Computed values

With r2SCAN+rVV10 on r2SCAN geometries, we obtain for cleavage through a sheet of Fe on Cu sites in the (111) plane of Cu (space group Fm-3m) (4.52 Fe per nm² or 1 per 4 primitive cells of the plane, neutral cell, cut between atomic planes 2.06 Å apart) (remark: not checked against measurements) a relaxed cleavage energy (sum over both faces) of 3.80 J m-2. Calculations on the gas-phase reaction Ta(iBu)F4 → TaHF4 + Me2C=CH2 with ωB97M-V//PBE0-D3(BJ) (remark: not checked against measurements) yield a reaction enthalpy at 298 K of 121.7 kJ/mol, a reaction free energy at 298 K and 1 bar of 73 kJ/mol, a reaction free energy at 500 K and 1 bar of 38 kJ/mol and a reaction free energy at 700 K and 1 bar of 3 kJ/mol.